DFT results

1. Rh3Zn (P6_3/mmc, hexagonal), neutral interstitial hydrogen atom, 24-atom cell, Rh-rich: r2SCAN defect formation energy 0.01 eV
2. SnSi3Ge4 (Pm, monoclinic), carbon-on-germanium substitution (site 6 of 8), 1 in 16: r2SCAN calculated gap between filled and empty levels 0.000 eV
3. Pb3Cd4S5Se2 (P1, triclinic), tin-on-lead substitution (site 3 of 3), 1 in 6: r²SCAN0 calculated widest gap near the Fermi level 2.070 eV, calculated gap between filled and empty levels 2.070 eV
4. BaAg10Zn2 (P-1), neutral Zn vacancy, 26-atom cell: rev-vdW-DF2 density of states within about 0.4 eV of the Fermi level 0.330 states/eV per atom